DFT results

Ag3LiS2 (Ibam), +1.5% uniaxial strain along [100] | DFT-LDA | calculated E_gap: 1.39 eV
manganese gallium oxide (No. 227) | LAK | calculated E_gap: 2.00 eV